BeCd3O4 (I-42m, #121), lattice fixed to that of BeZn3O4
functional: r²SCAN
mean distance to the nearest neighbour: 1.712 Å
mean distance from the Cd site to its 4 nearest neighbours: 2.038 Å

Ti4Ta4SiGe3 (Amm2, #38), lattice fixed to that of Zr4Ta4SiGe3
functional: GGA-PBEsol
mean distance to the nearest neighbour: 2.732 Å
mean distance from the Ti site to its 5 nearest neighbours: 2.756 Å

In3Al2P2Sb3 (R3m, #160), lattice fixed to that of Ga3Al2P2Sb3
functional: r²SCAN
mean distance to the nearest neighbour: 2.508 Å
mean distance from the In site to its 4 nearest neighbours: 2.633 Å

GaCl (C2/m, #12), [100]–[010] shear strain: +2.4%
functional: HSE06+D3
mean distance to the nearest neighbour: 2.407 Å
shortest distance from Cl to its first shell of neighbours: 2.407 Å
longest distance from Cl to its first shell of neighbours: 2.408 Å

defect chalcopyrite CdGa2Se4, lattice fixed to that of MnGa2Se4
functional: GGA-PBEsol
mean distance to the nearest neighbour: 2.435 Å
mean distance from the Cd site to its 4 nearest neighbours: 2.603 Å

HgSnSe (Cmme, #67), biaxially strained by +2% in the (001) plane, cell otherwise fixed
functional: r2SCAN+rVV10
mean distance to the nearest neighbour: 2.836 Å
shortest distance from Hg to its first shell of neighbours: 3.015 Å
longest distance from Hg to its first shell of neighbours: 3.523 Å

scheelite CaWO4, biaxially strained by +1.5% in the (001) plane, cell otherwise fixed
functional: r²SCAN
mean distance to the nearest neighbour: 1.901 Å
shortest distance from O to its first shell of neighbours: 1.791 Å
longest distance from O to its first shell of neighbours: 1.791 Å

defect chalcopyrite MnGa2Se4, biaxially strained by -3.6% in the (001) plane, cell otherwise fixed
functional: HSE
mean distance to the nearest neighbour: 2.417 Å
shortest distance from Se to its first shell of neighbours: 2.398 Å
longest distance from Se to its first shell of neighbours: 2.521 Å

Y2C3N6 (C2/m, #12), biaxially strained by +2.4% in the (001) plane, cell otherwise fixed
functional: r²SCAN
mean distance to the nearest neighbour: 1.431 Å
shortest distance from N to its first shell of neighbours: 1.212 Å
longest distance from N to its first shell of neighbours: 1.243 Å

β′-MoO3 (P21/c), +4.5% shear strain between [010] and [001]
functional: r²SCAN
remark: doubtful: the cell may not be fully relaxed
mean distance to the nearest neighbour: 1.760 Å

HfMn3P2 (I4mm), on the lattice of HfTi3P2
functional: r²SCAN
mean distance to the nearest neighbour: 2.569 Å
mean distance from the Mn site to its first shell of neighbours: 2.581 Å

3R-WSe2, biaxially strained by +1% in the (0001) plane, cell otherwise fixed
functional: rev-vdW-DF2
mean distance to the nearest neighbour: 2.545 Å
shortest distance from Se to its first shell of neighbours: 2.545 Å
longest distance from Se to its first shell of neighbours: 2.546 Å

BeTe (P4_2/mnm, #136), uniaxial strain ∥ [110]: +2%, transverse dimensions constant
functional: r²SCAN
mean distance to the nearest neighbour: 2.441 Å
shortest distance from Be to its first shell of neighbours: 2.437 Å
longest distance from Be to its first shell of neighbours: 2.498 Å

Sc4AsSe3 (Cmmm, #65), biaxially strained by +3% in the (001) plane, cell otherwise fixed
functional: r²SCAN
mean distance to the nearest neighbour: 2.736 Å
shortest distance from Se to its first shell of neighbours: 2.779 Å
longest distance from Se to its first shell of neighbours: 2.945 Å

RbTaF6 (Fm-3m, #225), uniaxial strain ∥ [001]: +2%, transverse dimensions constant
functional: r²SCAN
mean distance to the nearest neighbour: 2.021 Å
shortest distance from Ta to its first shell of neighbours: 1.908 Å
longest distance from Ta to its first shell of neighbours: 1.908 Å

InAl4P5 (R3m, #160), lattice fixed to that of InGa4P5
functional: r²SCAN
mean distance to the nearest neighbour: 2.376 Å
mean distance from the Al site to its 4 nearest neighbours: 2.380 Å

BeCd2Te3 (P3m1, #156), lattice fixed to that of BeZn2Te3
functional: r²SCAN
mean distance to the nearest neighbour: 2.517 Å
mean distance from the Cd site to its 4 nearest neighbours: 2.665 Å

Ta8AlGaGe2 (P422, #89), biaxially strained by +2.4% in the (001) plane, cell otherwise fixed
functional: r²SCAN
mean distance to the nearest neighbour: 2.670 Å
shortest distance from Ta to its first shell of neighbours: 2.725 Å
longest distance from Ta to its first shell of neighbours: 3.429 Å

NaSnCl3 (Cmc2_1, #36), lattice fixed to that of NaSnBr3
functional: r2SCAN+rVV10
mean distance to the nearest neighbour: 2.746 Å
mean distance from the Cl site to its first shell of neighbours: 2.920 Å

YHBr2 (P6_3/mmc, #194), biaxially strained by +2.4% in the (0001) plane, cell otherwise fixed
functional: r2SCAN+D3(BJ)
mean distance to the nearest neighbour: 2.598 Å
shortest distance from Br to its first shell of neighbours: 2.939 Å
longest distance from Br to its first shell of neighbours: 2.939 Å

InGaN2 (R-3m, #166), lattice fixed to that of ScGaN2
functional: GGA-PBEsol
mean distance to the nearest neighbour: 2.144 Å
mean distance from the In site to its 6 nearest neighbours: 2.241 Å

MoB2 (I41/amd), on the lattice of TaB2
functional: r²SCAN
mean distance to the nearest neighbour: 2.000 Å
mean distance from the Mo site to its 12 nearest neighbours: 2.417 Å

Mg2NiAg (Fm-3m), on the lattice of Mg2PtAg
functional: r²SCAN
mean distance to the nearest neighbour: 2.780 Å
mean distance from the Ni site to its 8 nearest neighbours: 2.780 Å

AlB3N3Sb (R3m, #160), lattice fixed to that of AlB3N3As
functional: r²SCAN
mean distance to the nearest neighbour: 1.585 Å
mean distance from the Sb site to its 3 nearest neighbours: 2.124 Å

Ga5As4Sb (I-4, #82), lattice fixed to that of In5As4Sb
functional: r²SCAN
mean distance to the nearest neighbour: 2.656 Å
mean distance from the Ga site to its 4 nearest neighbours: 2.685 Å

Mg2ScPd3 (P4/mmm, #123), uniaxial strain ∥ [110]: +3%, transverse dimensions constant
functional: r²SCAN
mean distance to the nearest neighbour: 2.771 Å
shortest distance from Sc to its first shell of neighbours: 2.791 Å
longest distance from Sc to its first shell of neighbours: 2.848 Å

YNbO4 (I41/amd), on the lattice of YVO4
functional: r²SCAN
mean distance to the nearest neighbour: 1.880 Å
mean distance from the Nb site to its 4 nearest neighbours: 1.813 Å

MgHgS2 (P3m1), +2.25% uniaxial strain along [1-100], other dimensions held
functional: HSE
mean distance to the nearest neighbour: 2.509 Å
shortest distance from S to its first shell of neighbours: 2.466 Å
longest distance from S to its first shell of neighbours: 2.586 Å

LaCuO (P4/nmm, #129), lattice fixed to that of LaAuO
functional: r²SCAN
mean distance to the nearest neighbour: 2.563 Å
mean distance from the Cu site to its 9 nearest neighbours: 3.239 Å

Cu6Ge2S (P-62m, #189)
functional: r²SCAN
remark: doubtful
mean distance to the nearest neighbour: 2.477 Å

Ni4TeS3 (Pm), +1.5% uniaxial strain along [100], other dimensions held
functional: r2SCAN+rVV10
mean distance to the nearest neighbour: 2.205 Å
shortest distance from Te to its first shell of neighbours: 2.449 Å
longest distance from Te to its first shell of neighbours: 2.584 Å

Ba2ZnSbO6 (Fm-3m, #225), lattice fixed to that of Ba2MgSbO6
functional: r²SCAN
mean distance to the nearest neighbour: 2.184 Å
mean distance from the Zn site to its 6 nearest neighbours: 2.106 Å